Simulation summary

crystal, space group, system, theory, remark, emission FWHM at 0 K for hole capture in charge state -1 [eV]
4H-silicon carbide, P6_3mc, "gold interstitial (Au_i), N↑ − N↓ equivalent to 1 μB at q = 0 and 0 μB at q = -1, higher-lying local minimum at q = 0", r2SCAN meta-GGA, one charge is never the lowest (negative U); such values missed their lab check, 0.36